First-principles data

TaNbV2O10 (P21/c), interstitial H by the study of a defect (r²SCAN+rVV10, against HSE06's band edges) => defect formation energy of the +1 hydrogen interstitial at the valence band edge with respect to gaseous H2 -2.79 eV
beryllium aluminate (BeAl2O4) (#227) by DD-r²SCANH => calculated band gap E_g 10.8 eV; vs experimental value: BeAl2O4 (Pnma): band gap 9.0 eV (approximate value)
vacancy-ordered double perovskite potassium hexachlorotitanate (#225) by r²SCAN+rVV10 => m*_DOS,e 10.19 mₑ, smallest principal value of the conduction-band effective mass tensor 3.02 mₑ, effective electron mass m_n* in the direction of largest mass 3.02 mₑ, CB to CB+1 separation ΔE at the CBM k-point 0.40 eV, hole DOS mass 7.04 mₑ, hole effective mass in the lightest direction 1.76 mₑ
lithium metasilicate (Li2SiO3) (#20) by r²SCAN => r2SCAN electronic dielectric constant 2.59